DFT results

A Zn–Al defect pair (Zn_{Ga}–Al_{Ga}) in β-Ga₂O₃ (charge 0, spin 1/2, on the Ga site with 4 O at a mean 1.84 Å and the Ga site with 6 O at a mean 2.00 Å, about C1 symmetry, nucleus: Ga with 4 O at 1.83 to 1.86 Å, 3.22 Å from the atom with the most spin) was studied in DD-PBE0 on HSE06 geometries (remark: the isotropic part lacks core polarization), where its A_iso(⁶⁹Ga) equals -21.7 MHz and its ⁶⁹Ga anisotropic hyperfine parameter b (A∥ = a + 2b) equals 0.59 MHz.

Within PBEsol on HSE06 geometries, Ga-site Mo (Mo_{Ga}) in wurtzite GaN (P6₃mc) (charge +2, spin 1/2, about Cs symmetry, nucleus: Ga with 4 N at 1.93 to 2.03 Å, 3.26 Å from the atom with the most spin, mean of 2 alike) (remark: the isotropic part lacks core polarization) is found to have an A_iso(⁶⁹Ga) of 73.0 MHz and a ⁶⁹Ga anisotropic hyperfine parameter b (A∥ = a + 2b) of 5.28 MHz.

Ga on As's site next to Si on As's site in zinc-blende GaAs (F-43m) (charge +1, spin 1, about Cs symmetry, nucleus: Ga with 3 As at 2.42 to 2.45 Å and 1 Ga at 2.55 Å, 2.55 Å from the atom with the most spin, mean of 2 alike) was studied in r2SCAN on HSE06 geometries (remark: the ground state is unsure; the isotropic part lacks core polarization; in a test radical the isotropic part was over 25% off the all-electron value), where its A_iso(⁶⁹Ga) equals 40.1 MHz and its ⁶⁹Ga anisotropic hyperfine parameter b (A∥ = a + 2b) equals 27.9 MHz.

Within PBEsol on HSE06 geometries, a vacancy of P next to interstitial H in zinc-blende GaP (F-43m) (charge +1, spin 1/2, about Cs symmetry, nucleus: Ga with 3 P at 2.34 to 2.37 Å, with the most spin) (remark: this charge is never the stable one; the isotropic part lacks core polarization) is found to have an A_iso(⁶⁹Ga) of 875 MHz and a ⁶⁹Ga anisotropic hyperfine parameter b (A∥ = a + 2b) of 55.3 MHz.

A Ga–Ga defect pair (Ga_{Mg}–Ga_{Mg}) in MgO (Fm3̄m) (charge +1, spin 1/2, about C2v symmetry, nucleus: Ga with 6 O at 2.07 to 2.27 Å, part of the defect and with the most spin) was studied in DFT-HSE06 (remark: this charge is never the stable one; the isotropic part lacks core polarization), where its A_iso(⁶⁹Ga) equals 7698 MHz and its ⁶⁹Ga anisotropic hyperfine parameter b (A∥ = a + 2b) equals 5.89 MHz.